Formula	Case	Functional	Remark	Result
InGaZnO4 in a low-density amorphous state at 5.24 g/cm³	O vacancy (charge +1; the missing O was bonded to 3 In and 1 Zn; nearest metals In at 1.6 Å, In at 2.0 Å, In at 2.8 Å, Zn at 2.8 Å and Zn at 3.3 Å)	r2SCAN	not checked against measurements; a learned potential made the glass; this form is never the stable one in HSE06	standard deviation of the full EPR spectrum due to In, Ga and H hyperfine splittings 234.4 mT; residual In, Ga and H hyperfine-induced ESR width without the dominant nucleus (SD of the full spectrum about its centre) 139.9 mT; participation ratio P of the spin distribution (~170-atom cell, whole cell = 1) 0.054
amorphous In-Ga-Zn oxide (In:Ga:Zn = 5:1:6)	O vacancy (charge +1; the missing O was bonded to 4 In; nearest metals In at 1.7 Å, In at 2.2 Å, In at 2.3 Å, In at 2.4 Å and Zn at 3.7 Å)	HSE06 on r2SCAN geometries	not checked against measurements; a learned potential made the glass; it may ionize in a larger cell; this form is never the stable one in HSE06	standard deviation of the full EPR spectrum due to In, Ga and H hyperfine splittings 269.4 mT; residual In, Ga and H hyperfine-induced ESR width without the dominant nucleus (SD of the full spectrum about its centre) 85.6 mT; participation ratio P of the spin distribution (~160-atom cell, whole cell = 1) 0.087
amorphous indium gallium oxide with an atomic In:Ga ratio of 1:2	O vacancy (charge +1; the missing O was bonded to 1 In and 2 Ga; nearest metals In at 2.1 Å, Ga at 2.3 Å, Ga at 2.4 Å, In at 3.1 Å and Ga at 3.5 Å)	LAK on r2SCAN geometries	not checked against measurements; a learned potential made the glass; this form is never the stable one in HSE06	standard deviation of the full EPR spectrum due to In, Ga and H hyperfine splittings 646.9 mT; residual In, Ga and H hyperfine-induced ESR width without the dominant nucleus (SD of the full spectrum about its centre) 16.4 mT; participation ratio P of the spin distribution (~180-atom cell, whole cell = 1) 0.024
amorphous In-Ga-Zn oxide (In:Ga:Zn = 1:1:4)	O vacancy holding one H (charge 0; with one electron trapped on metals)	LAK on r2SCAN geometries	not checked against measurements; a learned potential made the glass; such forms are almost never the stable ones; some sites may ionize in a larger cell	average overall EPR linewidth (standard deviation) from In, Ga and H hyperfine interactions for 4 sites 100.0 mT; standard deviation σ of the entire electron paramagnetic resonance spectrum due to indium, gallium and hydrogen hyperfine splittings, smallest of 4 sites 5.4 mT; σ of the entire EPR pattern (In, Ga and H hfs), max of 4 sites 264.7 mT; 1σ spread over 4 sites in the rms width of the full EPR spectrum due to In, Ga and H hyperfine splittings 114.1 mT
In-Ga-Zn oxide (amorphous, 1:3:2 metal atomic ratio)	O vacancy holding two H (charge +1; as one H on metal and a hydroxyl; the missing O was bonded to 2 Ga and 2 Zn; nearest metals Zn at 1.7 Å, Ga at 1.9 Å, Ga at 2.3 Å, Zn at 2.5 Å and Ga at 3.4 Å)	LAK on r2SCAN geometries	not checked against measurements; a learned potential made the glass; it may ionize in a larger cell; this form is never the stable one in HSE06	standard deviation of the full EPR spectrum due to In, Ga and H hyperfine splittings 60.6 mT; residual In, Ga and H hyperfine-induced ESR width without the dominant nucleus (SD of the full spectrum about its centre) 32.5 mT; participation ratio P of the spin distribution (~170-atom cell, whole cell = 1) 0.055
In-Ga-Zn oxide (amorphous, 1:1:2 metal atomic ratio)	O vacancy (charge +1; the missing O was bonded to 1 In and 2 Zn; nearest metals Zn at 1.7 Å, Zn at 2.2 Å, In at 2.2 Å, Zn at 2.8 Å and In at 3.2 Å)	r2SCAN	not checked against measurements; a learned potential made the glass; it may ionize in a larger cell; this form is never the stable one in HSE06	standard deviation of the full EPR spectrum due to In, Ga and H hyperfine splittings 76.2 mT; residual In, Ga and H hyperfine-induced ESR width without the dominant nucleus (SD of the full spectrum about its centre) 25.2 mT; participation ratio P of the spin distribution (~160-atom cell, whole cell = 1) 0.102
amorphous indium zinc oxide with an atomic In:Zn ratio of 1:3	O vacancy holding one H (charge 0; as H on metal; the missing O was bonded to 2 In and 2 Zn; nearest metals Zn at 2.0 Å, In at 2.1 Å, In at 2.4 Å, Zn at 3.0 Å and Zn at 3.1 Å)	HSE06 on r2SCAN geometries	not checked against measurements; a learned potential made the glass; this form is never the stable one in HSE06	standard deviation of the full EPR spectrum due to In, Ga and H hyperfine splittings 486.8 mT; residual In, Ga and H hyperfine-induced ESR width without the dominant nucleus (SD of the full spectrum about its centre) 3.8 mT; participation ratio P of the spin distribution (~150-atom cell, whole cell = 1) 0.038
amorphous gallium zinc oxide with an atomic Ga:Zn ratio of 1:2	O vacancy (charge +1; the missing O was bonded to 1 Ga and 2 Zn; nearest metals Ga at 1.9 Å, Zn at 2.2 Å, Zn at 2.3 Å, Zn at 3.3 Å and Zn at 3.4 Å)	LAK on r2SCAN geometries	not checked against measurements; a learned potential made the glass; this form is never the stable one in HSE06	standard deviation of the full EPR spectrum due to In, Ga and H hyperfine splittings 56.2 mT; residual In, Ga and H hyperfine-induced ESR width without the dominant nucleus (SD of the full spectrum about its centre) 1.8 mT; participation ratio P of the spin distribution (~160-atom cell, whole cell = 1) 0.049
amorphous indium zinc oxide with an atomic In:Zn ratio of 1:5	O vacancy (charge +1; the missing O was bonded to 1 In and 3 Zn; nearest metals Zn at 1.7 Å, Zn at 2.3 Å, Zn at 2.4 Å, In at 2.6 Å and Zn at 3.3 Å)	LAK on r2SCAN geometries	not checked against measurements; a learned potential made the glass; this form is never the stable one in HSE06	standard deviation of the full EPR spectrum due to In, Ga and H hyperfine splittings 9.1 mT; residual In, Ga and H hyperfine-induced ESR width without the dominant nucleus (SD of the full spectrum about its centre) 3.8 mT; participation ratio P of the spin distribution (~150-atom cell, whole cell = 1) 0.057
In-Ga-Zn oxide (amorphous, 1:3:6 metal atomic ratio)	O vacancy (charge +1; the missing O was bonded to 1 In, 1 Ga and 1 Zn; nearest metals Ga at 2.1 Å, In at 2.1 Å, Zn at 2.5 Å, Zn at 3.2 Å and Ga at 3.4 Å)	r2SCAN	not checked against measurements; a learned potential made the glass; this form is never the stable one in HSE06	standard deviation of the full EPR spectrum due to In, Ga and H hyperfine splittings 115.6 mT; residual In, Ga and H hyperfine-induced ESR width without the dominant nucleus (SD of the full spectrum about its centre) 56.4 mT; participation ratio P of the spin distribution (~150-atom cell, whole cell = 1) 0.037
amorphous gallium zinc oxide with an atomic Ga:Zn ratio of 5:1	O vacancy holding one H (charge 0; as H on metal; the missing O was bonded to 2 Ga and 1 Zn; nearest metals Ga at 1.8 Å, Ga at 2.0 Å, Zn at 2.4 Å, Ga at 3.1 Å and Ga at 3.1 Å)	r2SCAN	not checked against measurements; a learned potential made the glass; this form is never the stable one in HSE06	standard deviation of the full EPR spectrum due to In, Ga and H hyperfine splittings 43.8 mT; residual In, Ga and H hyperfine-induced ESR width without the dominant nucleus (SD of the full spectrum about its centre) 21.1 mT; participation ratio P of the spin distribution (~170-atom cell, whole cell = 1) 0.046
In-Ga-Zn oxide (amorphous, 1:2:1 metal atomic ratio)	interstitial H (charge 0; as H on metal; nearest metals Zn at 1.9 Å, Ga at 2.7 Å, Ga at 3.0 Å, Ga at 3.2 Å and Zn at 3.4 Å)	HSE06 on r2SCAN geometries	not checked against measurements; a learned potential made the glass; the structure isn't a minimum in HSE06; this form is never the stable one in HSE06	standard deviation of the full EPR spectrum due to In, Ga and H hyperfine splittings 21.4 mT; residual In, Ga and H hyperfine-induced ESR width without the dominant nucleus (SD of the full spectrum about its centre) 1.8 mT; participation ratio P of the spin distribution (~170-atom cell, whole cell = 1) 0.016